First-principles data

Compound  Symmetry  System  Functional  Theoretical maximum gap around the Fermi energy [eV]  Theoretical ε(lowest unoccupied) − ε(highest occupied) [eV]  M_tot per cell [Bohr magnetons]  Largest local spin magnetic moment μ_spin [Bohr magnetons]
CdHg2Zn2Se5  Cm  Mn substituting for Zn (site 1 of 2), 1 in 6  HSE06  0.801  0.801  5  4.558
Pt3CdO6  Cmmm  Ga substituting for Cd, 1 in 4  HSE06  0.770  0.000  0.997  0.091